Simulation summary

xenotime-type LuAsO4 / r2SCAN / calculated bandgap energy 4.72 eV
TlAgHg2S4 in I-4 / r²SCAN+rVV10 / ρ 6.87 g/cm³ / atomization energy per atom 2.61 eV/atom / DOS at EF 0.005 per eV per atom